triclinic ClF₂ [No. 2] by r2SCAN+rVV10 -> atomic volume 16.1 Å3/atom